First-principles data

When ZrTi3Si4 in Pm is calculated with r²SCAN+SOC, the average DOS within approximately ±0.2 eV of the Fermi level is 0.277 states/eV per atom.
When InSbSe<sub>3</sub> in R3m is calculated with MACE-MPA-0+D3(BJ) (machine-learned potential) (remark: without LO-TO splitting), the maximum zone-center phonon frequency (no LO-TO splitting) is 216 cm^-1.
We ran PET-OMAD-S (machine-learned potential) on B2PN in P-4m2 and found that its elastic constant C<sub>44</sub> is 230.4 GPa.
When SnCuNi<sub>2</sub> in F-43m is calculated with r2SCAN meta-GGA, the a-axis lattice constant is 5.933 Å, the mass density is 9.531 g cm⁻³, the mean nearest-neighbour (NN) spacing is 2.569 Å, the shortest Ni nearest-neighbour distance is 2.569 Å and the longest Ni–neighbour distance in the first coordination sphere is 2.569 Å.
When YGa<sub>3</sub>In<sub>2</sub>N<sub>6</sub> in P3m1 (+1.5% isotropic strain within the (0001) plane) is calculated with HSE06@PBE, the calculated direct band gap is 1.535 eV.
When zinc-blende CdSe (-1% isotropic strain within the (001) plane) is calculated with DFT (PBEsol) (remark: without LO-TO splitting), the maximum zone-center phonon frequency (no LO-TO splitting) is 171 cm^-1. Experimentally, unstrained CdSe (zincblende, F-43m) has a zone-centre TO phonon of 169 cm⁻¹ (300 K).
When MoCo2Ni in Pmm2 (on the lattice of MnCo2Ni) is calculated with RPBE, the total magnetic moment per atom is 0.48 μ_B/atom.
When Fe2NCl in P3m1 is calculated with PET-OMat-S (machine-learned potential), the formation energy per atom is -0.18 eV atom⁻¹.